{"compound": "tetragonal CoMn4Ta5", "space_group": "P4/mmm, tetragonal", "method": "PET-OMat-S (machine-learned potential)", "polycrystalline shear modulus in the Voigt-Reuss-Hill approximation [GPa]": 93.02, "Hill-averaged Young's modulus [GPa]": 245.0, "C11 [GPa]": 386.3, "C12 [GPa]": 133.3, "C13 [GPa]": 153.5, "C33 [GPa]": 355.8}
{"compound": "orthorhombic Ni6Ti2HfMg3", "space_group": "Cmmm, orthorhombic", "method": "MACE-MPA-0 (machine-learned potential)", "polycrystalline shear modulus in the Voigt-Reuss-Hill approximation [GPa]": 42.49, "Hill-averaged Young's modulus [GPa]": 110.0, "polycrystalline Poisson's ratio ν (Hill average)": 0.294, "longitudinal sound velocity v_l (polycrystalline) [km s⁻¹]": 4.739, "transverse elastic wave velocity in the polycrystal [km s⁻¹]": 2.558, "elastic-constant Debye temperature T_D [K]": 345.4}
{"compound": "cubic AuGeSb", "space_group": "P213, cubic", "method": "PET-MAD-S 1.6 (machine-learned potential)", "polycrystalline shear modulus in the Voigt-Reuss-Hill approximation [GPa]": 37.19, "Hill-averaged Young's modulus [GPa]": 97.90, "C11 [GPa]": 145.1, "C12 [GPa]": 60.60, "C44 [GPa]": 34.16, "polycrystalline Poisson's ratio ν (Hill average)": 0.316}
{"compound": "tetragonal ZnRh6Ir", "space_group": "P4/mmm, tetragonal", "method": "PBEsol", "polycrystalline shear modulus in the Voigt-Reuss-Hill approximation [GPa]": 144.1, "Hill-averaged Young's modulus [GPa]": 367.9, "C11 [GPa]": 429.1, "C12 [GPa]": 203.8, "C13 [GPa]": 201.6, "C33 [GPa]": 400.7}
{"compound": "tetragonal Rh5Ir3", "space_group": "P4/mmm, tetragonal", "method": "SevenNet-l3i5 (machine-learned potential)", "polycrystalline shear modulus in the Voigt-Reuss-Hill approximation [GPa]": 99.47, "Hill-averaged Young's modulus [GPa]": 267.6, "C11 [GPa]": 453.9, "C12 [GPa]": 167.1, "C13 [GPa]": 245.7, "C33 [GPa]": 364.5}
{"compound": "tetragonal ordered Hg0.25Zn0.75Se", "space_group": "I-42m, tetragonal", "method": "r2SCAN", "polycrystalline shear modulus in the Voigt-Reuss-Hill approximation [GPa]": 25.07, "Hill-averaged Young's modulus [GPa]": 66.25, "C11 [GPa]": 82.57, "C12 [GPa]": 51.65, "C13 [GPa]": 51.50}
{"compound": "W3NbAl2N2", "space_group": "P3m1", "method": "PET-MAD-S 1.6 (machine-learned potential)", "polycrystalline shear modulus in the Voigt-Reuss-Hill approximation [GPa]": 126.5, "Hill-averaged Young's modulus [GPa]": 319.0, "C11 [GPa]": 362.5, "C12 [GPa]": 163.3, "C13 [GPa]": 122.4, "C33 [GPa]": 467.8}
{"compound": "SrWO4", "space_group": "I41/amd", "method": "SevenNet-0 (machine-learned potential)", "polycrystalline shear modulus in the Voigt-Reuss-Hill approximation [GPa]": 20.05, "Hill-averaged Young's modulus [GPa]": 54.02, "C11 [GPa]": 109.9, "C12 [GPa]": 25.67, "C13 [GPa]": 37.10, "C33 [GPa]": 111.9}
{"compound": "tetragonal HfLi2BaSe4", "space_group": "I-42m, tetragonal", "method": "PET-OMAD-S (machine-learned potential)", "polycrystalline shear modulus in the Voigt-Reuss-Hill approximation [GPa]": 7.10, "Hill-averaged Young's modulus [GPa]": 19.87, "polycrystalline Poisson's ratio ν (Hill average)": 0.399, "longitudinal sound velocity v_l (polycrystalline) [km s⁻¹]": 2.884, "transverse elastic wave velocity in the polycrystal [km s⁻¹]": 1.181, "elastic-constant Debye temperature T_D [K]": 133.8}
{"compound": "orthorhombic NiPtCo5Fe5", "space_group": "Imm2, orthorhombic", "method": "EAM (force field)", "polycrystalline shear modulus in the Voigt-Reuss-Hill approximation [GPa]": 70.14, "Hill-averaged Young's modulus [GPa]": 188.4, "polycrystalline Poisson's ratio ν (Hill average)": 0.343, "longitudinal sound velocity v_l (polycrystalline) [km s⁻¹]": 5.401, "transverse elastic wave velocity in the polycrystal [km s⁻¹]": 2.639, "elastic-constant Debye temperature T_D [K]": 392.4}
{"compound": "hexagonal Al3NiFe2U3", "space_group": "P-62m, hexagonal", "method": "MACE-MPA-0 (machine-learned potential)", "polycrystalline shear modulus in the Voigt-Reuss-Hill approximation [GPa]": 44.45, "Hill-averaged Young's modulus [GPa]": 118.1, "C11 [GPa]": 149.8, "C12 [GPa]": 80.76, "C13 [GPa]": 97.52, "C33 [GPa]": 203.8}
{"compound": "rhombohedral Cr3Mn3Ge2", "space_group": "R32, rhombohedral", "method": "MACE-MPA-0 (machine-learned potential)", "polycrystalline shear modulus in the Voigt-Reuss-Hill approximation [GPa]": 89.15, "Hill-averaged Young's modulus [GPa]": 215.9, "C11 [GPa]": 236.4, "C12 [GPa]": 64.88, "C13 [GPa]": 69.99, "C33 [GPa]": 236.7}